{"formula": "trigonal Cl6CuPtRb", "sg": "#149", "xc": "r2SCAN+rVV10", "cell volume per atom [A^3/atom]": 27.7}
{"formula": "Li2CeMoO4", "sg": "I-4m2", "xc": "r2SCAN+U", "cell volume per atom [A^3/atom]": 12.4}
{"formula": "tetragonal Au4O3Rb10", "sg": "#139", "xc": "DFT-r2SCAN", "cell volume per atom [A^3/atom]": 34.8}
{"formula": "CaGe3S4", "sg": "Cmcm", "xc": "DFT-r2SCAN", "cell volume per atom [A^3/atom]": 22.1}